At the r2SCAN+rVV10 level, CHF3 adsorbed on Ru(0001), with a full layer of H in fcc hollows (coverage 0.99 per nm², intact) shows a surface deformation energy of 0.00 eV, an adsorbate distortion energy of 0.00 eV, an E_int between the deformed adsorbate and surface of -0.23 eV, a nonlocal vdW term of the adsorption energy of -0.17 eV, a zero-point vibrational energy difference upon adsorption of 0.01 eV and a highest harmonic ν̃ of the adsorbate of 3085 cm^-1.

At the PBEsol on r2SCAN geometries level, Mo interstitial in a-Ga2O3 (charge +4, Fermi level at mid-gap, mean over cells' lowest sites) (remark: not checked against measurements; a learned potential made the glass) shows a formation energy in the Mo-rich limit (bulk Mo reference) of -1.95 eV and a solution energy referenced to the isolated Mo atom of -9.07 eV.

According to r2SCAN with HSE06 band edges, a substitutional copper impurity at the lithium site in trigonal lithium metaniobate (remark: the carriers may be the host's own; a charge may not be stable; a further charge may be stable; this method missed its lab check) has a most positive stable charge of 4 e.

At the HSE06 on r2SCAN geometries level, Mo interstitial in a-Si4O5N2 (charge +1, Fermi level at mid-gap, mean over cells' lowest sites) (remark: not checked against measurements; a learned potential made the glass) shows a solution energy referenced to the isolated Mo atom of -1.93 eV.

According to RPA+rSE@PBEsol//r2SCAN+rVV10, TiCl4 adsorbed on Si0.5Ge0.5(100)-(2×1), with one Cl on each dimer atom (coverage 0.82 per nm², intact) (remark: not checked against measurements; one random arrangement of the alloy) has an adsorption energy, negative when adsorption is favourable of -0.34 eV.

According to BEEF-vdW on rescaled rev-vdW-DF2 geometries, a single substitutional B impurity in the surface plane of Mo(100) (remark: the same calculation in rev-vdW-DF2 missed its lab check on pure metals; run without spin, though it may be magnetic) has a ΔE for host + BH3(g) → host with B in place of one Mo + 3/2 H2(g) + Mo(s) of -1.37 eV and an E_seg (vs. equivalent site 4.6 Å deep, negative when this site is preferred) of -2.82 eV.

At the HSE06 on r2SCAN+rVV10 geometries level, a 3-layer stack of MoSi2N4 in AbBcBbA BaAcAaB AbBcBbA stacking (sites lettered from the bottom, anions in capitals) (remark: not checked against measurements) shows a VB edge position at Γ relative to E_vac on the upper side of -5.801 eV, a fraction of the VBM state localized on layer 1 from the bottom of 22 %, a fraction of the VBM state localized on layer 2 from the bottom of 56 %, a fraction of the VBM state localized on layer 3 from the bottom of 22 %, a vacuum-aligned CBM at K (top-side vacuum reference) of -3.492 eV and a proportion of the conduction-band-edge state localised in layer 1 from the bottom of 33 %.

At the RPBE on rescaled rev-vdW-DF2 geometries level, Zn in place of one Mo atom 4.1 Å below the Si-terminated Mo3Si(110) surface (remark: the same calculation in rev-vdW-DF2 missed its lab check on pure metals) shows a ΔE_sub (Zn from Zn(s), Mo to Mo(s)) of 1.67 eV.

According to ωB97M-V//ωB97X-D3(BJ), the gas-phase dissociation GeCl2(NHMe2)⁻ (in loosely held pieces) → GeCl(NHMe2) + Cl⁻ (remark: not checked against measurements) has a dissociation energy D_0 of 1.28 eV.

According to binary-encounter-Bethe (BEB) theory on Hartree-Fock orbitals with an ωB97M-V threshold, gaseous SnMe3(vinyl) (name: trimethyl(vinyl)tin) (remark: not checked against measurements) has a total ionisation cross section σ_ion for 10 eV electrons of 0.0928 Å², a total ionisation cross section σ_ion for 12 eV electrons of 0.886 Å², a total ionisation cross section σ_ion for 15 eV electrons of 2.54 Å², a total ionisation cross section σ_ion for 20 eV electrons of 6.72 Å², a total ionisation cross section σ_ion for 30 eV electrons of 12.5 Å² and a total ionisation cross section σ_ion for 50 eV electrons of 16.9 Å².

According to LAK on r2SCAN geometries, an In atom (neighbours O at 2.06, 2.09, 2.09, 2.18 and 2.51 Å; nearest metal Zn at 3.03 Å; 3.67 Å from the defect) at an O vacancy (charge +1; the missing O was bonded to 1 In and 2 Ga; nearest metals Ga at 1.5 Å, Ga at 1.7 Å, In at 2.4 Å, In at 3.4 Å and In at 3.7 Å) in amorphous InGaZnO4 quenched at 270 K/ps (remark: not checked against measurements; a learned potential made the glass; the isotropic part lacks core polarization; this form is never the stable one in HSE06) has a ¹¹⁵In isotropic hyperfine coupling constant of 36.1 MHz, a smallest-magnitude principal value of the ¹¹⁵In hyperfine tensor of 35.4 MHz, a principal ¹¹⁵In hyperfine coupling constant of intermediate magnitude of 35.9 MHz and an A_max(¹¹⁵In) (hyperfine principal value of largest magnitude) of 37.0 MHz.

According to transition-state theory on ωB97M-V//r2SCAN+rVV10, the reaction Mo(CO)5* + H2 → Mo(CO)4(H2)* + CO on β-Si3N4(0001) with 6.0 OH and 6.0 NH per nm², carrying the product of Mo(CO)6 → Mo(CO)5* + CO (1.50 nm² cell, gas at 10 Pa) (remark: not checked against measurements; the ligand could probably leave far faster unaided; the slab has a lower form) has a base-10 logarithm of the per-site net rate in s⁻¹ at 150 °C, assuming no competing reactions of -5.3, a base-10 logarithm of the per-site net rate in s⁻¹ at 250 °C, assuming no competing reactions of -3.0, a base-10 logarithm of the per-site net rate in s⁻¹ at 350 °C, assuming no competing reactions of -1.5 and a base-10 logarithm of the per-site net rate in s⁻¹ at 450 °C, assuming no competing reactions of -0.4.

At the HSE06 on r2SCAN geometries level, an O atom (bonded to 1 Ga and 2 Zn; 3.15 Å from the defect) at interstitial H (charge -1; as a hydroxyl; nearest metals Ga at 2.4 Å, Zn at 2.5 Å, Zn at 2.5 Å, In at 2.6 Å and Ga at 2.8 Å) in amorphous phase of In-Ga-Zn-O with 1:2:1 cation stoichiometry (remark: such values missed their lab check; a learned potential made the glass; metals trap two of the electrons, and in HSE06 such forms are almost never as stable as charge +1) shows a ¹⁷O quadrupole coupling C_Q (eQV_zz/h) of 5.28 MHz.

According to HSE06 on r2SCAN geometries, an H atom (neighbours Ga at 1.58 Å (which has 3 O), Ga at 1.77 Å (4 O); nearest O at 2.30 and 2.46 Å) at an O vacancy holding two H (charge +1; as unbonded H and H on metal; the missing O was bonded to 3 Ga; nearest metals Ga at 1.7 Å, Ga at 2.1 Å, Ga at 2.5 Å, Ga at 3.0 Å and Ga at 3.4 Å) in Ga-Zn-O in the amorphous phase (Ga:Zn at. ratio 5:1) (remark: a learned potential made the glass; this form is never the stable one in HSE06) has a s-like net spin within the atom's PAW radius of 0.001 electrons.

At the HSE06 on r2SCAN+rVV10 geometries level, ZB AlN containing 25% lanthanum (cation basis) (stress-free, one quasi-random Al36La12N48 cell) (remark: not checked against measurements) shows an E − E_wz of -113.7 meV per formula unit.

At the r2SCAN level, an O atom (bonded to 2 In and 1 Zn; 3.09 Å from the defect) at an O vacancy holding one H (charge +1; as H on metal; the missing O was bonded to 2 In and 2 Zn; nearest metals Zn at 1.9 Å, In at 2.1 Å, In at 2.5 Å, Zn at 3.0 Å and Ga at 3.4 Å) in amorphous phase of In-Ga-Zn-O with 1:1:2 cation stoichiometry (remark: such values missed their lab check; a learned potential made the glass) shows a ¹⁷O quadrupole coupling C_Q (eQV_zz/h) of 5.46 MHz and an asymmetry parameter of the nuclear quadrupole interaction of 0.47.

According to HSE06 ΔSCF on r2SCAN+rVV10 geometries, an N atom (bonded to 2 C and Hf; one of 2 alike) of intact adsorbed Hf(NMe2)4 on clean monoclinic HfO2(-111) surface (coverage 0.76 per nm²) (remark: its lab check passed, but had no case like this) has a N 1s BE (vs. E_vac of the adsorbate-free surface, one-point calibration to experiment) of 402.36 eV.

According to scalar-relativistic r2SCAN, a single gas-phase pair of neutral K and Ca atoms (lowest electronic state found, the interaction energy over the bare nuclei's repulsion) (remark: not checked against measurements) has an interatomic screening function at 3 Å separation of 0.000270, an interatomic screening function at 3.25 Å separation of 0.000118, an interatomic screening function at 3.5 Å separation of -4.13e-05 and an interatomic screening function at 3.75 Å separation of -0.000143.

According to optB88-vdW//rev-vdW-DF2, the reaction NH3* + F* → NH2* + HF* on Si-terminated CoSi2(111) (remark: not checked against measurements) has a reaction energy with each species adsorbed separately of 0.90 eV.

At the B2GP-PLYP-D3(BJ)//ωB97X-D3(BJ) level, the polar dissociation of an isolated RuO2Br molecule to RuOBr⁺ and O⁻ by electron impact (remark: not checked against measurements; a ground state's spin is unsure) shows a thermochemical reaction threshold ΔE(0 K) of 12.78 eV.

According to r2SCAN on HSE06 geometries, a substitutional magnesium impurity at the aluminum site adjacent to a hydrogen interstitial defect in α-aluminum(III) oxide [R-3c] (charge -1, spin 1/2, about C3 symmetry, nucleus: O with 3 Al at 1.82 to 1.91 Å and 1 Mg at 1.99 Å, 2.1 Å from the atom with the most spin, mean of 3 alike) (remark: this charge is never the stable one) has a Voronoi spin population of the atom of 0.045 electrons.

At the LDA level, rock salt-type AlN:Zn,V (16.7% Zn, 8.33% V, relative to all cations) (stress-free, one quasi-random Al36Zn8V4N48 cell) (remark: not checked against measurements) shows an a-axis lattice parameter of 4.069 angstrom.

At the HSE06 (partly with r2SCAN force constants) + T-matrix and Boltzmann transport level, Cd on C's site in 3C-SiC [F-43m] (charge +4, no free-carrier scattering, 1e20 defects/cm³) (remark: the same calculation in r2SCAN missed its lab check on dopants that give free carriers; the defect's scattering is probably a little low; from a small supercell, whose images affect the defect strongly; rough, as an atom is too loosely held to be harmonic) shows a mean defect scattering rate of 2 THz phonons of 2.7 ns⁻¹, a mean defect scattering rate of 3 THz phonons of 4.2 ns⁻¹, a mean defect scattering rate of 4 THz phonons of 9.7 ns⁻¹, a mean defect scattering rate of 6 THz phonons of 42 ns⁻¹, a mean defect scattering rate of 8 THz phonons of 160 ns⁻¹ and a mean defect scattering rate of 12 THz phonons of 150 ns⁻¹.

According to r2SCAN+rVV10//rev-vdW-DF2, the reaction CH2CCHC* → CH2CCC* + H* on Sc/Si-terminated ScSi(010) (axes c < a < b) (remark: the same calculation in rev-vdW-DF2 missed its lab check) has a forward barrier E_a,fwd, referenced to the adsorbed reactant of 1.17 eV.